First-principles data

## BH2OH adsorbed on the W(110) surface
optB88-vdW//rev-vdW-DF2 results
remark: the same calculation in rev-vdW-DF2 missed its lab check
adsorption energy (negative if bound): -2.18 eV
formation energy (against BH3(g), H2O(g) and H2(g)): -3.63 eV

## gaseous La(iPrCp), name: (isopropylcyclopentadienyl)lanthanum
PBE0-D3(BJ)//ωB97X-D3(BJ) results
remark: not checked against measurements
anion vertical detachment energy: 0.62 eV